DFT results

compound & space group & system & functional & remark & result \\
\hline
Ba2GeSi & Amm2 & neutral Ge-on-Si antisite, 28-atom cell, from the pure elements & DFT (PBEsol) & - & formation energy -0.34 eV \\
TiTaC2 & R-3m & (10-10) surface, 3.6 Å film & DFT (PBE) & - & density of states within about 0.2 eV of the Fermi level 0.371 states/eV per atom \\
Fe2Co3Cu3 & P4mm, no. 99 & neutral missing cobalt atom (VCo) (next to 4 Co, 4 Cu and 4 Fe), supercell of 32 atoms & DFT (PBEsol) & - & mean outward shift of the defect site's first shell of neighbours -0.013 Å; largest shift of a host atom 0.029 Å \\
PbBi & - & (010)-oriented film, ~13 Å thick, indexed on the ordered crystal's axes, outermost Pb replaced by Sn & DFT (PBEsol) & - & density of states within about 0.2 eV of the Fermi level 0.523 states/eV per atom \\
PbCdTe2 & R-3m, no. 166 & - & DFT (LDA) & without LO-TO splitting & highest zone-center phonon 116 cm⁻¹ \\
TiSi3O8 & P2/m, no. 10 & neutral missing silicon atom (VSi) (site 1 of 2), supercell of 48 atoms & DFT (r2SCAN) & doubtful: the moment doesn't fit the electron count, so bands are partly filled on this k-mesh & net spin moment of the cell 3.871 μB; largest spin moment on one atom 0.390 μB \\
Heusler Ni2MnSn & - & (110) slab, 8.4 Å thick layer & DFT (PBEsol) & - & magnetic moment 1.08 μB per atom \\
α-TiCl3 & R-3, no. 148 & - & DFT (LDA) & - & density of states within about 0.2 eV of the Fermi level 0.658 states/eV per atom; spin polarisation near the Fermi level 99.51 %; largest spin moment on one atom 1.014 μB \\